DFT results

formula  functional  remark  result
non-crystalline Si:H (49 at.% H, density 1.983 g/cm³)  r²SCAN+rVV10  a learned potential made the glass  mean Born charge (H) -0.56 e; mean Born charge (Si) 0.54 e
amorphous Zn74Si26 oxide  r²SCAN+rVV10  a learned potential made the glass  mean Born charge (O) -1.86 e; mean Born charge (Si) 3.15 e; mean Born charge (Zn) 2.06 e
non-crystalline (Al$_{0.82}$Y$_{0.18}$)$_2$O$_3$  r²SCAN+rVV10  a learned potential made the glass  mean Born charge (Al) 2.73 e; mean Born charge (O) -1.93 e; mean Born charge (Y) 3.62 e
amorphous Si93Al7 oxynitride with 48% N  r²SCAN+rVV10  a learned potential made the glass  mean Born charge (Al) 2.75 e; mean Born charge (N) -2.18 e; mean Born charge (O) -1.84 e; mean Born charge (Si) 3.21 e
non-crystalline Hf-Al-Si-Ti-O (cation ratio Hf:Al:Si:Ti = 55:25:13:7)  r²SCAN+rVV10  a learned potential made the glass  mean Born charge (Al) 3.03 e; mean Born charge (Hf) 4.83 e; mean Born charge (O) -2.23 e; mean Born charge (Si) 3.52 e; mean Born charge (Ti) 4.52 e
amorphous Si57Ge29Ca14 oxide  r²SCAN+rVV10  a learned potential made the glass  mean Born charge (Ca) 2.35 e; mean Born charge (Ge) 3.25 e; mean Born charge (O) -1.67 e; mean Born charge (Si) 3.18 e
non-crystalline In-Si-O (cation ratio In:Si = 88:12)  r²SCAN+rVV10  a learned potential made the glass  mean Born charge (In) 3.25 e; mean Born charge (O) -2.08 e; mean Born charge (Si) 3.23 e
non-crystalline Si-Al-O (cation ratio Si:Al = 52:48)  r²SCAN+rVV10  a learned potential made the glass  mean Born charge (Al) 2.69 e; mean Born charge (O) -1.67 e; mean Born charge (Si) 3.17 e